{"compound": "aqueous [MoO2(C6H4O2)(OH)(H2O)]⁻", "system": "distorted octahedral, singlet, ligand bound by 2 phenolic O; ligand, in any protonation state: catecholate", "method": "ωB97M-V/SMD//B3LYP-D4 with no outer waters", "HOMO energy [eV]": -7.719, "LUMO energy (may be a diffuse state) [eV]": 0.266, "continuum solvation energy [kJ/mol]": -265.7, "dipole moment (about the center of mass) [D]": 8.28}